Computed values

Calculations on a gold atom occupying a platinum lattice site (AuPt) in intermetallic Y4PtIn3 [P4/mmm, no. 123] (1 in 4) with OFR2 (remark: doubtful: it includes the strain energy of another functional's geometry) yield a ΔE_sub of 0.62 eV.
With PBEsol, we obtain for a rubidium atom occupying a cesium lattice site (RbCs) (next to 6 H) in Cs3H2Br [P-3m1, no. 164] (1 in 12) a ΔE_sub of 0.10 eV.
Calculations on a selenium atom occupying a chlorine lattice site (SeCl) (6-fold site) in cesium scandium chloride Cs2ScCl5 [P4/mmm, no. 123] (1 in 20) with PET-OMat-S (machine-learned potential) yield a ΔE_sub of 2.95 eV.
Calculations on an arsenic atom occupying an oxygen lattice site (AsO) (2-fold site) in copper metasilicate [Pmma, no. 51] (1 in 24) with PBEsol (remark: not the ground state; doubtful: it includes the strain energy of another functional's geometry) yield a ΔE_sub of 5.41 eV.
With r2SCAN, we obtain for an aluminum atom occupying a chromium lattice site (AlCr) in beta-dichromium nitride (1 in 18) (remark: doubtful) a ΔE_sub of -0.30 eV.
Calculations on a nickel atom occupying a zinc lattice site (NiZn) (site 2 of 3) in intermetallic Ba2Zn4AlSn3 [C222, no. 21] (1 in 12) with SevenNet-0 (machine-learned potential) yield a ΔE_sub of 0.02 eV.
With BEEF-vdW, we obtain for a calcium atom occupying an yttrium lattice site (CaY) in intermetallic YRuCu [C2/m, no. 12] (1 in 12) (remark: doubtful: it includes the strain energy of another functional's geometry) a ΔE_sub of 0.67 eV.
Calculations on Ru substituting for Co in Sc4CoAl3 [P4/mmm] (1 in 4) with r2SCAN yield a ΔE_sub of -0.71 eV.
Calculations on an arsenic atom occupying a sulfur lattice site (AsS) in Pb4SnSSe4 [R3m, no. 160] (1 in 4) with r2SCAN+SOC (remark: doubtful: it includes the strain energy of another functional's geometry) yield a ΔE_sub of 1.27 eV.
Calculations on a magnesium atom occupying a zinc lattice site (MgZn) in scandium cobalt zinc germanide ScCo2ZnGe2 [P-3m1, no. 164] (1 in 6) with N12 (remark: doubtful: it includes the strain energy of another functional's geometry) yield a ΔE_sub of 0.05 eV.
With HSE06, we obtain for Hg substituting for In (next to 3 In and 6 La) in La3Co2In4 [P3] (1 in 12) (remark: doubtful: it includes the strain energy of another functional's geometry) a ΔE_sub of -0.18 eV.
Calculations on a potassium atom occupying a strontium lattice site (KSr) in intermetallic Sr2Ca2Au [C2/m, no. 12] (1 in 12) with HSE06 (remark: doubtful: the cells may differ in a second way, such as a distortion that only some of them made, so their differences needn't come from the stated change) yield a ΔE_sub of 0.47 eV.